DFT results

Q: What does r²SCAN give for orthorhombic calcium lead tin oxide CaPbSn2O6 [Pmm2] (at 6 GPa)?
A: The longest distance from O to its first shell of neighbours is 2.076 Å and the change in volume is -3.651 %.

Task: estimate the r²SCAN result for orthorhombic barium indium oxide Ba2In2O5 [Ima2] (-0.5% biaxial strain in the (001) plane).
Answer: longest distance from O to its first shell of neighbours 2.305 Å and strain normal to the (001) plane 0.419 %

Task: estimate the r²SCAN result for α-PbO2 [Pbcn].
Answer: longest distance from O to its first shell of neighbours 2.240 Å

Task: estimate the PBEsol result for TiWO5 [Pmc21] (+1.5% uniaxial strain along [100]).
Answer: longest distance from O to its first shell of neighbours 1.885 Å and mean transverse strain -0.295 %

Task: estimate the HSE06+D3 result for monoclinic FOP [P21] (+2.4% uniaxial strain along [001]).
Answer: longest distance from O to its first shell of neighbours 1.643 Å

Q: What does r2SCAN+D3(BJ) give for monoclinic C2H5N3O3 [Cc] (at 2 GPa)?
A: The longest distance from O to its first shell of neighbours is 1.241 Å and the change in volume is -7.339 %.

Q: What does HSE06 give for orthorhombic potassium oxide KO [Cmce] (+1.5% uniaxial strain along [100])?
A: The longest distance from O to its first shell of neighbours is 1.493 Å and the mean transverse strain is -0.433 %.

Task: estimate the HSE06+D3 result for monoclinic F6NO2P [C2/m] (at 0.5 GPa).
Answer: longest distance from O to its first shell of neighbours 1.122 Å and change in volume -2.553 %

Task: estimate the r2SCAN+D3(BJ) result for monoclinic C5H4N2O2 [P21/m] (at 2 GPa).
Answer: longest distance from O to its first shell of neighbours 1.221 Å and change in volume -9.050 %

Task: estimate the HSE06+D3 result for monoclinic C6H7N3OS [P21/c] (at 1 GPa).
Answer: longest distance from O to its first shell of neighbours 1.251 Å and change in volume -7.283 %

Task: estimate the r²SCAN result for Sr2SnO4 [P21/c] (+0.8% uniaxial strain along [010]).
Answer: longest distance from O to its first shell of neighbours 1.985 Å and mean transverse strain -0.236 %

Task: estimate the HSE06+D3 result for orthorhombic CO [Pnma] (at 0.5 GPa).
Answer: longest distance from O to its first shell of neighbours 1.131 Å and change in volume -10.18 %

Q: What does r²SCAN give for orthorhombic Co2O4PdSi [Fmm2] (-3% biaxial strain in the (001) plane)?
A: The longest distance from O to its first shell of neighbours is 1.634 Å and the strain normal to the (001) plane is 4.441 %.

Task: estimate the HSE06+D3 result for orthorhombic CO2 [Pbcn] (at 1 GPa).
Answer: longest distance from O to its first shell of neighbours 1.161 Å and change in volume -10.11 %

Task: estimate the r²SCAN result for beta-Li3TaO4 [C2/c] (at 2.5 GPa).
Answer: longest distance from O to its first shell of neighbours 2.196 Å and change in volume -2.233 %

Q: What does HSE06 give for monoclinic O10SSeSn2 [C2] (at 1.5 GPa)?
A: The longest distance from O to its first shell of neighbours is 1.919 Å and the change in volume is -2.377 %.